First-principles data

compound	space group	system	method	remark	result	experiment
SiTe2	P21/c	no spin	r²SCAN+rVV10	-	cell volume per atom 33.7 Å^3/atom	-
Sr2Zn4Mn2As2Te5	I-4m2	-	r²SCAN+rVV10	-	E_f -0.81 eV/atom	-
bismuth indate (BiInO3)	R3c	-	DFT (r2SCAN)	-	K_0 88 GPa	-
Sr2PbSn	Amm2	species: N2, one step: N2	DFT (r2SCAN)	-	negative of the reaction energy for N2 uptake 0.71 eV per molecule; N2 mass uptake (step 1) 3.7 %	-
Cs4Ag2Ca2F11	P4mm	-	hybrid DFT (HSE06)	-	E_f -2.75 eV/atom	-
Ti2AuGa	P4/mmm	-	DFT (r2SCAN)	the magnetic order is undecided	total magnetic moment per atom 0.00 μB per atom	-
ArSe2	R-3	-	r²SCAN+rVV10	-	cell volume per atom 40.7 Å^3/atom	-
AlB3N4	P-43m	-	DFT (r2SCAN)	-	E_f -1.08 eV/atom	-
TaPd2Se4	Pnma	-	r²SCAN+rVV10	-	total magnetic moment per atom 0.00 μB per atom	-
FeTiAsSe2	P2/m	-	r²SCAN+rVV10	-	largest local moment 3.08 μ_B; saturation magnetisation μ_0M_s 0.13 T; magnitude of the spin polarisation P at the Fermi energy 17 %	-
SrTeF6	I-4	-	DFT (r2SCAN)	-	cell volume per atom 20.6 Å^3/atom	-
CrP2N5	P21/c	-	HSE06+D3	-	E_f -0.51 eV/atom	-
In2RuO5	C2/c	-	DFT (r2SCAN)	-	cell volume per atom 11.8 Å^3/atom	-
Ca3Rh4Sn13	Pm-3n	(110) facet	DFT (r2SCAN)	-	work function 4.23 eV	-
ErCoGe	P4/nmm	-	DFT (r2SCAN)	-	K_0 94 GPa	-
RuNbO5	C2	-	r²SCAN+rVV10	-	density 5.80 g/cm3; energy relative to the most stable decomposition products 47 meV/atom; cohesive energy per atom 5.92 eV/atom	-
CoRu3Ga4	P4/mmm	-	DFT (r2SCAN)	-	E_f -0.29 eV/atom	-
ErFeZn2	P-3m1	-	DFT (r2SCAN)	-	cell volume per atom 17.3 Å^3/atom	-
V3Mn2C4	P-3m1	-	DFT (r2SCAN)	-	K_0 244 GPa	-
Na2Mn3O4	P-3m1	-	r²SCAN+U	-	E_f -1.72 eV/atom	-
K4Pt5I6Cl12	P-1	-	DFT (r2SCAN)	-	K_0 9 GPa	-
SrCuS2O6	P-1	-	DFT (r2SCAN)	the magnetic order is undecided	largest local moment 0.44 μ_B; saturation magnetisation μ_0M_s 0.06 T; magnitude of the spin polarisation P at the Fermi energy 74 %; min(E_non-FM) − E_FM 0.0 meV per magnetic atom	-
AlOF	Pnma	-	hybrid DFT (HSE06)	-	calculated E_g^dir 7.30 eV; density 3.40 g/cm3; energy relative to the most stable decomposition products 76 meV/atom	-
indium trifluoride (InF3)	P6322	without spin polarization	DFT (r2SCAN)	-	E_f -2.80 eV/atom	InF3 (R-3c): formation enthalpy = -1189 kJ/mol, or -3.081 eV/atom
Mn2FeRu	P4/mmm	-	DFT (r2SCAN)	-	E_f -0.04 eV/atom	-
CrF3	Pnma	-	r²SCAN+U	-	largest local moment 2.39 μ_B; saturation magnetisation μ_0M_s 0.00 T; min(E_non-FM) − E_FM -10 meV per magnetic atom	CrF3 (rhombohedral VF3 type, R-3c): ordered moment = 3 μB (for Cr, neutron diffraction)
Ba2Ir2S5	R-3m	-	DFT (r2SCAN)	-	cell volume per atom 21.8 Å^3/atom	-
zinc tin antimonide (ZnSnSb2)	R3m	start: HSE06	G0W0 from HSE06 with spin-orbit coupling	-	G₀W₀ margin of the topological class 0.25 eV	-
Pd2PtCuHg2	P3m1	(10-11) facet	DFT (r2SCAN)	-	surface energy γ 1.08 J/m²	-
ordered InAs0.75P0.25	P-43m	-	G0W0 with spin-orbit coupling	-	calculated bandgap energy 0.50 eV	-
CrTh2N3	Immm	(015) facet	DFT (r2SCAN)	-	surface energy γ 1.66 J/m²	-
ZrVTe4	P21/m	-	r²SCAN+rVV10	-	E_f -0.68 eV/atom	-